DFT results

We ran GGA-PBEsol on monoclinic BiMn2CuSe4 (Cm) and found that its formation energy is -0.2 eV/atom.
When trigonal MoNbS3Se (P3m1) is calculated with optB88-vdW, the formation energy is -1.0 eV/atom.
We ran PET-MAD-S 1.6 (machine-learned potential) on trigonal GaAgSeTe (P3m1) and found that its formation energy is -0.4 eV/atom.
When CaCu5-type Pt5Sr is calculated with AM05 (remark: doubtful: it includes the strain energy of another functional's geometry), the formation energy is -0.5 eV/atom.
When PbGe2C (P-6m2) is calculated with GGA-PBE, the formation energy is 0.7 eV/atom.
We ran LAK on rhombohedral Al4NiPt3 (R3) (remark: doubtful: it includes the strain energy of another functional's geometry) and found that its formation energy is -1.0 eV/atom.
We ran GGA-PBE on rhombohedral CoRu4 (R-3m) and found that its formation energy is 0.2 eV/atom.
When tetragonal NbRuSr2O6 (P4/mmm) is calculated with LDA (remark: doubtful: it includes the strain energy of another functional's geometry), the formation energy is -2.8 eV/atom.
We ran GGA-PBE on rhombohedral ZrHfC2 (R-3m) and found that its formation energy is -1.0 eV/atom.
We ran PET-OMAD-S (machine-learned potential) on trigonal BAl5N5P (P3m1) and found that its formation energy is -1.3 eV/atom.
When trigonal TaZrSe4 (P-3m1) is calculated with PBE+D3(BJ), the formation energy is -1.0 eV/atom.
In experiments on SrO2 (I4/mmm), the formation enthalpy is -633.4 kJ/mol (298 K). When tetragonal SrO2 (I4_1/amd) is calculated with MACE-MPA-0 (machine-learned potential), the formation energy is -1.4 eV/atom.
When hexagonal MgCdTe2 (P-6m2) is calculated with PET-OMAD-S (machine-learned potential) (remark: doubtful: it includes the strain energy of another functional's geometry), the formation energy is -0.4 eV/atom.
When NbC (Fm-3m) is measured, the formation enthalpy is -139.8 kJ/mol (NaCl type). We ran GGA-PBEsol on B1 NbC and found that its formation energy is -0.6 eV/atom.
When hexagonal ReZrS4 (P-6m2) is calculated with PBE+D3(BJ), the formation energy is -0.9 eV/atom.
We ran GGA-PBE on tetragonal CoFeNi (I4mm) and found that its formation energy is 0.0 eV/atom.